Simulation summary

- Sn2Ag2Mg2Sr (#166): DFT (r2SCAN) D(EF) with spin-orbit interaction 0.23 per eV per atom